With LAK on r2SCAN geometries, we obtain for an H atom (neighbours Ga at 1.60 Å (which has 3 O), Ga at 1.97 Å (4 O); nearest O at 2.30 and 2.52 Å) at an O vacancy holding one H (charge 0; as H on metal; the missing O was bonded to 3 Ga; nearest metals Ga at 1.8 Å, Ga at 1.9 Å, Ga at 2.3 Å, Zn at 3.1 Å and Zn at 3.2 Å) in Ga-Zn-O in the amorphous phase (Ga:Zn at. ratio 1:1) (remark: a learned potential made the glass; this form is never the stable one in HSE06) a local s spin magnetization inside the PAW sphere of 0.001 electrons. Calculations on the gas-phase reaction CH3C(CH2)OH → CH2CCH2 + H2O with transition-state theory on PBE0-D3(BJ) with Lindemann falloff (remark: the same calculation in ωB97M-V missed its lab check on main-group rates) yield a log₁₀ of the unimolecular rate constant k_uni (s⁻¹) at 300 °C in 100 Pa of N2 of -16.1. Calculations on the reaction O-H* + HfCl4 → O-HfCl3* + HCl at a full inhibitor layer of acetic acid (bound by AcOH + OH* → C2H3O2* + H2O; 0.7 per nm²) on methyl-terminated amorphous SiO2 with residual OH (2.8 Si-CH3 and 1.4 OH per nm²), a model of SiOCH (at a gas pressure of 10 Pa, in a 1.45 nm² simulation cell) with transition-state theory on rev-vdW-DF2//r2SCAN+rVV10 (remark: not checked against measurements; one patch of a glass that a learned potential made; the slab may have a lower form; with estimated vibrations) yield an Arrhenius activation energy referenced to the adsorbed state at 250 °C of 1.23 eV, a log10 of the rate constant from the adsorbed state in s⁻¹ at 250 °C of 1.3, a log10 of the back-reaction rate constant in s⁻¹ at 250 °C of 9.6, an EA (Arrhenius) for volatile product desorption at 250 °C of 0.14 eV, a log10 k_des (k_des in s⁻¹) for the gaseous product at 250 °C of 12.6 and a log10 γ (γ = reaction probability per collision) at 250 °C of -7.4. Calculations on oxygen vacancy (V_O) in a-InGaZnO4 (independent structural model 7 with 168 atoms) with HSE06 + transition-state theory with r2SCAN prefactors (remark: a learned potential made the glass; not checked against measurements; corrected for the glass's own relaxation) yield a log D (base 10, D in cm²/s) for the +2 charge state at 100 °C of -20.5, a log D (base 10, D in cm²/s) for the +2 charge state at 200 °C of -16.3, a log D (base 10, D in cm²/s) for the +2 charge state at 300 °C of -13.5 and a log D (base 10, D in cm²/s) for the +2 charge state at 400 °C of -11.6. With r2SCAN ΔSCF on r2SCAN+rVV10 geometries, we obtain for a C atom (in C3H3N2; bonded to 2 N, and to 2 Mo of the surface) of reacted imidazole (split into C3H3N2 (on Mo) and H (on Mo)) on Mo(110)-(2×1) with 0.5 ML of O in threefold hollow sites (at a coverage of 0.89/nm²) (remark: not checked against measurements; other products may be lower) a core-level C 1s binding-energy shift (relative to C bonded to H and 2 N in gaseous imidazole, after adding the adsorbate-free surface's work function) of -1.68 eV, an initial-state part of the C 1s shift (relative to C bonded to H and 2 N in gaseous imidazole, after adding the adsorbate-free surface's work function) of 1.50 eV and a final-state (screening) part of the C 1s shift (relative to C bonded to H and 2 N in gaseous imidazole, after adding the adsorbate-free surface's work function) of -3.18 eV. Calculations on CHC adsorbed on the Si-terminated NbSi2(10-12) surface with optB88-vdW//rev-vdW-DF2 (remark: the same calculation in rev-vdW-DF2 missed its lab check) yield a ΔE_form (ref. CH4(g) and H2(g)) of 2.09 eV. With ωB97X-D3(BJ), we obtain for TiI4 + CH3CH(CH3)OH → Ti(CH3CH(CH3)O)I3 + HI (protonolysis, gas phase) a r_Ti–O (new bond in product 1) of 1.71 Å, a Mayer bond order of the new Ti-O bond in the first product of 1.24, a Hirshfeld charge of Ti in the first product of 0.30 e, a r(H–I) for the bond formed in the second product of 1.61 Å and a Mayer bond order of the second product's new hydrogen–iodine bond of 0.99. Calculations on gaseous SeH(iPr) with PBE0-D3(BJ) yield a r(Se-H) between the central atom and the ligand of 1.466 Å, a r(Se-C) between the central atom and the ligand of 1.971 Å, an IAO partial charge of the central Se atom of -0.06 e and a Bader charge of the central Se atom of 0.13 e. Calculations on CH3C(O)OOH + SiH(OH)(SiH3)2 → CH3COOH + Si(OH)2(SiH3)2 (in water) (1 mol dm⁻³ in pure water, undissociated forms, no explicit solvent) with r2SCAN-D4/SMD//B3LYP-D4 (remark: checked against only a few measurements) yield a ΔG_rxn at 25 °C of -419.8 kJ mol⁻¹. Calculations on the gas-phase dissociative ionization e⁻ + CuH(vtms) → Cu(vtms) + H⁺ + 2 e⁻ (vtms: vinyltrimethylsilane) with B2GP-PLYP-D3(BJ)//ωB97X-D3(BJ) (remark: not checked against measurements) yield a 0 K thermochemical threshold energy of 17.13 eV. With DD-r2SCAN, we obtain for a substitutional Cr impurity (CrGe) in Ge (total magnetic moment 2 μB for q = 0 and 3 μB for q = -1) (remark: may be a broken-symmetry spin state) a ΔQ (0/-1) of 3.17 amu^½ Å and a peak atomic displacement for the 0/-1 charge-state pair of 0.15 Å. With r²SCAN, we obtain for near-interfacial V_O defect with one Cl atom added, a-Al2O3 on a-InGaZnO4 (6.4 Å from interface 1 on the amorphous InGaZnO4 side) (remark: one site in one model; the defect moves or rebonds away from this site; a lower structure may be missing; includes a wider rearrangement of the stack; not checked against measurements) an energy of reaction for passivation, atoms referenced to Cl2 molecules, Fermi energy at midgap of a-InGaZnO4 (negative = exothermic) of 0.21 eV and a reaction energy of passivation by HCl with release of 1/2 H2, Fermi level at midgap of amorphous InGaZnO4 (negative = exothermic) of 1.18 eV. With rev-vdW-DF2, we obtain for the splitting of surface-bound BC into surface-bound B and C atoms on (0001)-oriented ruthenium a TS B···C distance (bond cleavage) of 2.13 Å, a magnitude of the imaginary frequency at the transition state in the rigid-slab approximation of 338 cm^-1, a q_Bader(ads) at the TS of -0.45 e and a zero-point vibrational energy correction to the forward reaction barrier of -0.04 eV. Calculations on Sb on Mo's site in free-standing monolayer 2H-MoTe2 with r2SCAN+rVV10 yield a stable charge state at midgap Fermi level of 0.00 e. With r2SCAN on r2SCAN+rVV10 geometries, we obtain for intact adsorbed CF2 on clean (010) face of orthorhombic NiSi (Pnma, shortest axis b) (at a coverage of 0.89/nm²) (remark: the thin slab distorts; the surface is metastable, as it has a lower form; at best metastable, as a reacted form is lower; a bond of the surface opens) a work function after adsorption of 5.13 eV. Calculations on an O atom (bonded to 3 Ga; 3.42 Å from the defect) at an O vacancy holding two H (charge +2; as one H on metal and a hydroxyl; the missing O was bonded to 1 In and 2 Ga; nearest metals Ga at 1.6 Å, In at 2.1 Å, Ga at 2.7 Å, Ga at 3.0 Å and In at 3.2 Å) in In-Ga-O in the amorphous phase (In:Ga at. ratio 1:1) with LAK on r2SCAN geometries (remark: such values missed their lab check; a learned potential made the glass) yield a ¹⁷O quadrupole coupling constant (C_Q) of 5.02 MHz. With PBEsol, we obtain for a substitutional Cd impurity (CdTi) in α-Ti (remark: this method missed its lab check) a lowest eigenvalue of the elastic dipole tensor (positive for lattice expansion) of 1.1 eV, an intermediate eigenvalue of the elastic dipole tensor (positive for lattice expansion) of 1.1 eV and a largest eigenvalue of the defect force-dipole tensor (positive when the defect expands the lattice) of 3.5 eV. With one-shot HSE06 on r2SCAN+rVV10 orbitals and geometries, we obtain for a free-standing (110) slab of monoclinic (P21/c) ZrO2 with 8 cation layers (surface oxygen replaced by fluorine (2 F per O), 2 O exchanged per side per 39 Å²) (remark: not checked against measurements; the k-mesh can miss a band edge) a mean electron affinity χ of the two faces, referenced to the bulk conduction band minimum of 5.08 eV. With optB88-vdW//rev-vdW-DF2, we obtain for surface-bound MoCl on silicon-terminated tetragonal MoSi2(112) (remark: the same calculation in rev-vdW-DF2 missed its lab check) a formation energy referenced to solid Mo and gas-phase HCl and H2 of -1.48 eV. With r²SCAN, we obtain for an In atom (bonded to 6 O; 3.76 Å from the defect) at an O vacancy (charge 0; the missing O was bonded to 1 In, 2 Ga and 1 Zn; nearest metals Ga at 1.6 Å, In at 1.7 Å, Ga at 2.5 Å, Zn at 2.6 Å and In at 3.8 Å) in non-crystalline In–Ga–Zn oxide with [In]:[Ga]:[Zn] = 1:2:1 (remark: such values missed their lab check, which had only other elements; a learned potential made the glass) a ¹¹⁵In quadrupolar coupling constant C_Q of -394 MHz and an EFG asymmetry parameter η of 0.56. With RPBE on r2SCAN geometries, we obtain for an extra B atom in amorphous Ti37Al27C36 (relaxed from the largest voids, mean over sites) (remark: not checked against measurements; a learned potential made the glass; the glass settled further at some sites) a formation energy with μ_B = E(bulk B) of 0.05 eV. Calculations on substitutional Si_(1−x)As_x (Fd-3m, x = 3.12%, [As] = 1.5×10²¹ cm⁻³) (non-SOC calculation, ordered array of neutral impurities, host at its undoped r2SCAN lattice constants) with r²SCAN (remark: the same calculation in HSE06 missed its lab check) yield an electron effective mass from the plasma frequency (undoped host, rigid bands, same n) of 0.369 m₀ and an unscreened plasma energy of the undoped host in the rigid-band approximation at the same electron concentration of 2.41 eV. Calculations on Ta on Hf's site in monoclinic HfO2 (P21/c) (with the pure elements as reservoirs) with r2SCAN with HSE06 band edges (remark: not checked against measurements) yield a ΔHf (EF = E_VBM + Eg/2) of 1.75 eV and a most stable charge state with the Fermi level at midgap of 1 e. Calculations on an O atom (bonded to 1 In and 3 Zn at 1.96 to 2.11 Å) (the higher in coupling of 2 such) in amorphous In-Ga-Zn oxide (In:Ga:Zn = 1:1:4) (defect-free, quenched sample 4) with r2SCAN with semicore states (remark: such values missed their lab check; a learned potential made the glass) yield a ¹⁷O quadrupole coupling constant (C_Q) of 2.02 MHz. With DD-PBE0 on HSE06 geometries, we obtain for a W interstitial (W_i) in Si (charge +1, spin 1/2, about C3v symmetry, nucleus: W with 10 Si at 2.43 to 2.79 Å, part of the defect and with the most spin) (remark: transition-metal guests' couplings missed their lab check; sensitive to the k-mesh; rough, as it's sensitive to the k-mesh; the orbital term is left out, and may be large; the isotropic part lacks core polarization) an axial hyperfine parameter b for ¹⁸³W (with A∥ = a + 2b) of 7.49 MHz. With PBE0-D3(BJ), we obtain for gaseous [InHMe2]2 a r(In-H) between the central atom and the ligand of 1.956 Å, a r(In-C) between the central atom and the ligand of 2.149 Å, an IAO partial charge of the central In atom of 0.79 e, a Bader charge of the central In atom of 1.20 e and a distance between the two central atoms of 2.965 Å. With r²SCAN, we obtain for a freestanding [100]-oriented nanowire, 0.48 nm in diameter, of Mo3Al (Pm-3n) (6-atom Al2Mo4 repeat unit) a DOS at EF of 0.616 states/(eV atom). With r²SCAN, we obtain for a Ge_2Si≡Ge• centre near the interface of SiO2 on relaxed Si0.25Ge0.75(001) (0.5 Å into the Si0.25Ge0.75 from interface 2, total charge +1, reaction: Ge-H + H in a bond of the channel → bare Ge + H2) (remark: one path at one site in one model; the reactants have a lower arrangement; the same calculation in HSE06 missed its lab check) a barrier for the forward reaction of 0.96 eV and a reaction energy ΔEr (EFS − EIS) of 0.14 eV. Calculations on an isolated pair of neutral N and Ru atoms (lowest electronic state found, relative to the separate atoms) with scalar-relativistic PBE0 (remark: not checked against measurements) yield a V(r = 1 Å) of 26.93 eV, a V(r = 1.1 Å) of 11.89 eV, a V(r = 1.2 Å) of 3.386 eV, a V(r = 1.3 Å) of -1.273 eV and a V(r = 1.4 Å) of -3.574 eV. With r²SCAN, we obtain for Pca2₁ HfO2 with Y on 6.25% and Nb on 6.25% of the cation sites ((001) thin film under +2% epitaxial strain, equal biaxial, one Hf28Y2Nb2O64 SQS supercell, single-domain, Cartesian 1 along the longest lattice vector of the polar cell, 3 along +P with fluorite as the zero of polarization) (remark: not checked against measurements) a stress-form piezoelectric constant (e33) of -2.26 C/m2, a stress-form piezoelectric constant (e31) of -4.07 C/m2, a stress-form piezoelectric constant (e32) of -2.21 C/m2, a stress-form piezoelectric constant (e15) of -0.77 C/m2 and a stress-form piezoelectric constant (e24) of 0.38 C/m2. Calculations on Nb on Rh's site at the coherent twin boundary on (111) in Rh (Fm-3m) with r²SCAN yield a Q_Bader(Nb), site nearest the fault plane of 1.50 e, a nearest-neighbor distance of Nb on the site nearest the fault plane of 2.683 Å, a net atomic charge of Nb from Bader analysis, far from the fault of 1.51 e, a Nb nearest-neighbour distance far from the fault plane of 2.682 Å and a relaxation volume at a bulk-like site far from the fault plane of 3.4 Å³. Calculations on the reaction H2* + Cl* → HCl* + H* on Ir(111) with RPBE//rev-vdW-DF2 (remark: not checked against measurements) yield a reaction energy with each species adsorbed separately of 0.18 eV.